First-principles data

free-standing Hf0.5Zr0.5O2 slab (parent phase: monoclinic P21/c, orientation: (110), cation layers: 8), Hf and Zr in alternate planes, with 1 × (O added as a peroxide) on each face per 38 Å² cell / one-shot HSE06 on r2SCAN+rVV10 orbitals and geometries (remark: not checked against measurements; the k-mesh can miss a band edge) / depth of the valence band maximum below the higher of the two surface vacuum levels: 7.18 eV / IP (surface with the lower vacuum level): 7.09 eV / χ (face with higher E_vac): 2.06 eV / electron affinity Eea of the termination with the lower vacuum energy: 1.97 eV / calculated electronic band gap (counting any surface states): 5.11 eV